At the AM05 level, Fe replacing Al (11-fold site) in delta-Al3Pd2 (on 1 of 18 sublattice sites) (remark: doubtful: it includes the strain energy of another functional's geometry) shows a substitution energy of 2.17 eV.

At the HSE06 level, Ge replacing O (5-fold site) in Ta2Ba4O9 [No. 176] (on 1 of 18 sublattice sites) shows a mean distance from the doped site to its 2 nearest neighbours of 2.396 Å and a change in volume per atom of 1.259 %.

At the HISS level, ZnRh3La2Si4 [No. 115] shows a density of states within about 0.4 eV of the Fermi level of 0.471 states/eV per atom.

At the HSEsol level, the MgLiCsS2 (100) surface [No. 119] (6.2 Å slab) shows a calculated smallest direct gap of 2.550 eV.

At the r²SCAN level, scandium oxyorthosilicate [No. 141] shows an elastic constant C33 of 227.9 GPa, an elastic constant C44 of 98.40 GPa, a Poisson's ratio (Hill average) of 0.270, a longitudinal speed of sound in a polycrystal of 9.637 km/s, a transverse speed of sound in a polycrystal of 5.406 km/s and an elastic Debye temperature of 772.3 K.

At the HSE06 level, a neutral Te vacancy (next to 4 Zr) in a sheet of zirconium tritelluride (32-atom host supercell, Te-rich regime) (remark: doubtful: it includes the strain energy of another functional's geometry) shows a formation energy of 1.74 eV.

At the PBEsol level, Cs2GeBr6 [No. 225] shows a calculated widest gap near the Fermi level of 2.568 eV and a calculated gap between filled and empty levels of 0.778 eV.

According to HSE06, Nb substituting for Sn in rock-salt SnSe [Fm-3m] (6.25% Nb) (remark: doubtful: the moment doesn't fit the electron count, so bands are partly filled on this k-mesh) has a calculated gap between filled and empty levels of 0.000 eV, a net spin moment of the cell of 3.25 μB and a largest spin moment on one atom of 2.195 μB.

According to HSE06, Pb7S3Se4 [No. 12] has a calculated gap between filled and empty levels of 0.794 eV.

According to LDA, InAuMg [No. 216] has a density of states within about 0.2 eV of the Fermi level of 0.389 states/eV per atom and a mean Fermi velocity of 10.86 10⁵ m/s.

According to BLYP, Bi2SnCdCu2 [No. 115] has a volume of 25.8 Å³/atom.

At the SevenNet-0 (machine-learned potential) level, In7TiAs5Sb3 [No. 8] (pair arrangement: intermediate) (remark: doubtful: the cells may differ in a second way, such as a distortion that only some of them made, so their differences needn't come from the stated change) shows an interaction energy of the pair (negative for attraction) of 0.531 eV.

At the r²SCAN+rVV10 level, the Sn4AuNi2 (11-20) surface [No. 166] (6.3 Å slab) shows a density of states within about 0.2 eV of the Fermi level of 0.567 states/eV per atom.

At the PBEsol level, AuLa2Ge [No. 123] shows a lowest optical phonon at the zone centre (negative if imaginary) of 56.31 cm⁻¹.

According to r²SCAN+SOC, a neutral Se vacancy (site 2 of 2) in Sc5Se4S [No. 71] (supercell size: 30 atoms) has a density of states within about 0.4 eV of the Fermi level of 0.614 states/eV per atom.

At the MACE-MPA-0 (machine-learned potential) level, a neutral Ta-on-Ti antisite (site 4 of 4) in Ti4TaRu3Cu2 [Cm] (30-atom cell, from the pure elements) shows a formation energy of 0.72 eV.

At the HSE06 level, a (110) thin film of Ag7Pt3 (~9 Å thick ({111} of the parent cubic lattice), outermost Ag replaced by Cu) shows a calculated band gap of 0.00 eV.

At the r²SCAN+rVV10 level, the Al3V4 (100) surface [No. 139] (7.8 Å slab) (remark: doubtful: it includes the strain energy of another functional's geometry) shows a surface energy of 2.70 J/m2.

According to PBEsol, the In4Ir5Fe (101) surface [No. 123] (11.9 Å slab) has a mean distance to the nearest neighbour of 2.628 Å, a distance between the film's outermost nuclei of 11.29 Å and a shortest distance between two atoms of 2.433 Å.

At the HSE06 level, the Zn2PdZr2 (101) surface [No. 127] (10.0 Å slab) (remark: doubtful: it includes the strain energy of another functional's geometry) shows a surface energy of 1.76 J/m2.

At the PBEsol level, a 2D sheet of Sn2TaSe6 shows a work function of 5.24 eV.

According to r²SCAN+rVV10, the Ni5Pt2Co2 (001) surface [No. 12] (10.8 Å slab) has a net magnetic moment of 0.99 μB/atom.

According to r²SCAN, the (11-20) surface of Ba2PdCuP2 [P-6m2] (4.2 Å film) has a mean distance to the nearest neighbour of 2.511 Å, a distance between the film's outermost nuclei of 2.401 Å and a shortest distance between two atoms of 2.175 Å.

At the HSE06 level, the sodium copper trifluoride (100) surface [No. 62] (11.1 Å slab) (remark: doubtful: two programs disagree under PBEsol) shows a net magnetic moment of 0.20 μB/atom.

According to r²SCAN, the Al2Hf6N (111) surface [No. 225] (5.0 Å slab) has a mean distance to the nearest neighbour of 2.362 Å, a distance between the film's outermost nuclei of 2.554 Å and a shortest distance between two atoms of 2.176 Å.

According to LDA, Ga replacing Al (site 3 of 4) in Al4Mo3Ti5N4 [No. 156] (8.33% Ga-doped) has a density of states within about 0.4 eV of the Fermi level of 0.551 states/eV per atom.

At the r²SCAN level, the (100) surface of Sc5SiSe4 [I4/m] (17.1 Å film) shows a mean distance to the nearest neighbour of 2.635 Å, a distance between the film's outermost nuclei of 16.73 Å and a shortest distance between two atoms of 2.546 Å.

At the r²SCAN level, a neutral Ge-on-Ga antisite defect in Ga2Rh5Ge [No. 55] (supercell size: 32 atoms) shows a density of states within about 0.4 eV of the Fermi level of 0.511 states/eV per atom.

At the r²SCAN level, Nb4AuSiC2 [P-6m2] shows a lattice constant a of 3.220 Å and a lattice constant c of 12.92 Å.

At the r²SCAN-L level, Si substituting for As (4-fold site) in LaCoNiAs2 [Cmme] (1 in 12) shows a density of states within about 0.4 eV of the Fermi level of 0.644 states/eV per atom.

At the rVV10 level, Pt substituting for S in β-SO3 [P21/c] (12.5% Pt) shows a net spin moment of the cell of 2 μB and a largest spin moment on one atom of 0.481 μB.

At the r²SCAN level, a (110) thin film of Pt8V (thickness ≈ 12 Å) shows a density of states within about 0.2 eV of the Fermi level of 1.031 states/eV per atom.